Compound & Symmetry & Case & Theory & Surface energy [J/m2] \\
\hline
Mg2GeO4 & Imma & (120) facet & r²SCAN & 1.70 \\
PdAl2 & Fm-3m & (111) facet & r²SCAN & 1.25 \\